| Crystal | Symmetry | Case | Functional | Remark | Result |
|---|---|---|---|---|---|
| InAl3P4 | P-43m, #215 | Fe_i defect, ordered alloy | DD-RSH-CAM | a lower state may be missing; this method missed its lab check on levels | 0–0 transition energy for hole capture starting from charge state +1 1.62 eV; d_FC (hole capture, initial charge state +1) 0.29 eV; avg. phonon energy (h⁺ capture at q = +1) 35 meV; lower bound on the electron–phonon coupling strength (Huang–Rhys S) for hole capture at defect charge +1 8.3; classical nonradiative hole-trapping barrier (defect charge +1 before capture) 1.52 eV; luminescence band maximum for radiative capture of a hole by the defect with charge +1 1.33 eV |
| Ga3AlP4 | P-43m, #215 | Pd_Ga defect, ordered alloy | hybrid DFT (HSE06) | - | zero-phonon transition energy for electron capture by the q = 0 defect 1.29 eV; lattice reorganization energy λ (e⁻ capture, initial q = 0) 0.20 eV; avg. phonon energy (e⁻ capture at q = 0) 29 meV; HR factor S, lower limit (e⁻ capture, charge state 0) 6.9; classical electron capture barrier ΔE_b (initial charge 0) 1.48 eV; emission peak energy for radiative electron capture in charge state 0 1.09 eV |